Simulation summary

FrRb4Au5 (P4/mmm) / DFT-r2SCAN / number of electrons in occupied 4p states per Rb atom 6.0 / rubidium 4p band centre (filled states only, valence band top at zero) -11.51 eV / number of electrons in occupied 5d states per Au atom 9.9 / gold 5d band centre (filled states only, valence band top at zero) -2.66 eV
Cs3Sn2I9 (P-3m1) / r2SCAN+rVV10 / CIELAB lightness L* 42 / CIELAB red-green coordinate a* 0.00 / CIE 1976 b* coordinate -9 / C* 9
La2YScO (P4/mmm) / r2SCAN+rVV10 / energy width ΔE of the hyperbolic window 0.00 eV / interband ε$_{2}$ averaged over 800–2500 nm 37
ScZr$_{6}$Co$_{2}$ intermetallic (Immm, No. 71) / DFT-r2SCAN / DOS at E$_{F}$ 1.20 per eV per atom
calcium boride (CaB$_{4}$) (P4/mbm, No. 127) / DFT-r2SCAN / mean atomic volume 10 Å3/atom
La$_{2}$PdPt intermetallic (R-3m, No. 166) / DFT-r2SCAN / reflectance at 450 nm 37 % / reflectance at 550 nm 52 % / reflectance at 633 nm 77 % / reflectance at 650 nm 76 %
iron zinc boride (Fe$_{6}$Zn$_{2}$B) (Fm-3m, No. 225) / DFT-r2SCAN / imaginary dielectric function ε$_{2}$ (interband only) at 3 eV 15 / imaginary dielectric function ε$_{2}$ (interband only) at 5 eV 5.5
B$_{3}$N$_{3}$H$_{6}$Cl$_{6}$ (Pnma, No. 62) / r2SCAN+rVV10 / formation energy relative to the convex hull 16 meV atom⁻¹ / cohesive energy E$_{c}$ 4.05 eV per atom / volumetric mass density 1.96 g/cc; vs lab value: density 1.87 g/cm³ (single crystal)